| compound | case | method | remark | result |
|---|---|---|---|---|
| BH$_2$F(ads) on Mo(110) | - | rev-vdW-DF2 | this method missed its lab check | adsorption energy (negative if bound) -2.05 eV; formation energy (against BH3(g), HF(g) and H2(g)) -3.48 eV |
| SiHCl3 adsorbed on β-Si3N4(0001) with 6.0 NH2 and 6.0 NH per nm² | coverage 0.67 per nm², intact | RPBE-D3//r2SCAN+rVV10 | not checked against measurements | adsorption energy (negative if bound) -0.63 eV |
| Ti(OMe)4 adsorbed on α-quartz SiO2(0001) with 9.7 geminal silanols per nm² | undissociated, 0.70 molecules/nm² | r2SCAN+rVV10 | this method missed its lab check; counts from the monomer, though the vapour can be largely dimers | adsorption energy (negative if bound) -1.05 eV |
| PF3 adsorbed on Co/Si-terminated CoSi(100) precovered with 15.4 Si per nm² | 1.56 nm² cell | optB88-vdW//rev-vdW-DF2 | the same calculation in rev-vdW-DF2 missed its lab check on clean surfaces; the layer is metastable | adsorption energy (negative if bound) -0.35 eV |
| HNMe2 adsorbed on bare anatase TiO2(101) | undissociated, 0.86 molecules/nm² | RPA+rSE@PBEsol//r2SCAN+rVV10 | this method missed its lab check | adsorption energy (negative if bound) -1.68 eV |
| SiCl4 adsorbed on Si(111), with one F on each top Si atom | coverage 0.87 per nm², intact | HSE06-D3//r2SCAN+rVV10 | not checked against measurements; an idealized termination | adsorption energy (negative if bound) -0.35 eV |
| CpH adsorbed on Mo/N-terminated β-Mo2N(001) | - | rev-vdW-DF2 | this method missed its lab check | adsorption energy (negative if bound) -2.72 eV; formation energy (against CH4(g) and H2(g)) 3.28 eV |
| CH$_3$N(CH$_3$)CH$_2$CHNCH$_3$ on the mixed nickel/silicon-terminated NiSi (111) surface | - | rev-vdW-DF2 | this method missed its lab check | adsorption energy (negative if bound) -2.77 eV; formation energy (against CH4(g), NH3(g) and H2(g)) 3.23 eV |
| ClF$_3$ adsorption on Ge(100)-2×1 with a single H on each atom of every dimer | undissociated, 0.78 molecules/nm² | ωB97M-V//r2SCAN+rVV10 | not checked against measurements; at best metastable, as a reacted form is lower in r2SCAN+rVV10 | adsorption energy (negative if bound) 0.12 eV |
| Co(CO)3(NO) adsorbed on bare C54-TiSi2(001) | coverage 0.64 per nm², intact | r2SCAN+rVV10 | not checked against measurements; partly dissociated, with a bond stretched by over 18%; the thin slab distorts; the surface is metastable, as it has a lower form; at best metastable, as a reacted form is lower in r2SCAN+rVV10 | adsorption energy (negative if bound) -4.30 eV |
| SiH2(NHtBu)2 adsorbed on bare monoclinic HfO2(-111) | undissociated, 0.76 molecules/nm² | RPBE-D3//r2SCAN+rVV10 | not checked against measurements; at best metastable, as a reacted form is lower in r2SCAN+rVV10 | adsorption energy (negative if bound) -1.98 eV |
| BI3 adsorbed on Cu(111) | - | r2SCAN+rVV10//rev-vdW-DF2 | the same calculation in rev-vdW-DF2 missed its lab check; some starts fell apart, so it may be short-lived | adsorption energy (negative if bound) -2.50 eV; formation energy (against HI(g), BH3(g) and H2(g)) -4.18 eV |